Calculated properties

| compound | space group | method | E_f [eV atom⁻¹] |
|---|---|---|---|
| V4SnC2Se | P-6m2, no. 187 | rMS-RPBEl | -0.47 |